We ran PBEsol ΔSCF on r2SCAN+rVV10 geometries on a surface Ru atom (bonded to 9 Ru, and to Al of the adsorbate; level with the adsorbate-free surface's top heavy atom; one of 3 alike) beside reacted AlMe2Cl (split into CH3Al (on Ru), CH3 (on Ru) and Cl (on Ru)) on bare Ru(0001) (coverage 0.99 per nm²) (remark: its lab check passed, but had no case like this; other products may be lower) and found that its Fermi-referenced Ru 3d5/2 XPS binding energy calibrated to a single measured peak is 279.60 eV and its Ru 3d5/2 core-level shift with respect to the substrate line is -0.39 eV.